Calculated properties

Compound & Space group & Functional & Remark & Calculated VBM–CBM gap [eV] & measured \\
\hline
Bi$_2$Si$_2$O$_7$ & Fd-3m, #227 & hybrid DFT (HSE06) & - & 3.77 & - \\
AlN & - & evGW0 & - & 6.60 & band gap = 6.2 eV (adamantine, 300 K) \\
Na3MnF6 & P21/c & r²SCAN+U & - & 1.75 & - \\
Sr3SnS4 & R3m & hybrid DFT (HSE06) & - & 1.57 & - \\
Be$_5$Mg$_7$Si$_6$O$_{24}$ & P1, #1 & hybrid DFT (HSE06) & - & 6.68 & - \\
defect chalcopyrite Ga$_2$ZnSe$_4$ & I-4, #82 & TASK & - & 2.90 & band gap = 2.2 eV (defect chalcopyrite, 298 K, approximate) \\
NaCa2BiTi4O12 & Pm & r²SCANh & - & 3.79 & - \\
M-TaSmO$_4$ & - & hybrid DFT (HSE06) & 4f levels left out & 5.71 & optical gap = 3.68 eV (diffuse reflectance) \\
V$_2$NbO$_7$ & Pa-3, #205 & DFT (r2SCAN) & - & 0.00 & - \\
PdTl$_4$I$_6$ & P4/mnc, #128 & hybrid DFT (HSE06) & - & 1.36 & - \\
HfP$_2$O$_7$ & P2$_1$, #4 & hybrid DFT (HSE06) & - & 7.34 & - \\
Al$_4$Na$_{11}$KF$_{24}$ & R3, #146 & TASK & - & 11.00 & - \\
CrKr$_2$F$_{10}$ & R-3m, #166 & hybrid DFT (HSE06) & - & 2.25 & - \\
BeCl$_2$ & I-42d, #122 & hybrid DFT (HSE06) & - & 7.71 & - \\
Al$_2$CdAuPd$_2$NbTi$_2$Li$_2$ & Imm2, #44 & B3LYP & - & 1.15 & - \\
BeSn(PO4)2 & C2 & DD-RSH-CAM with spin-orbit coupling & - & 7.31 & - \\
ZnSc$_2$B$_6$ & Cmmm, #65 & DFT (r2SCAN) & - & 0.00 & - \\
RhBO$_3$ & R-3c, #167 & hybrid DFT (HSE06) & - & 3.20 & - \\
Cd$_3$MgSe$_4$ & P-43m, #215 & r²SCAN+rVV10 & - & 1.55 & - \\
Ca3Tm12H4O12F14 & P-3m1 & hybrid DFT (HSE06) & 4f levels left out & 2.42 & - \\
GeSi$_2$O$_6$ & C2/c, #15 & hybrid DFT (HSE06) & - & 6.85 & - \\
OsBeSi & Fdd2 & hybrid DFT (HSE06) & - & 1.79 & - \\
Rh$_4$Bi$_4$O$_{13}$ & F-43m, #216 & DFT (r2SCAN) & - & 0.00 & - \\
Re8OsPt & P-3m1 & hybrid DFT (HSE06) & - & 0.00 & - \\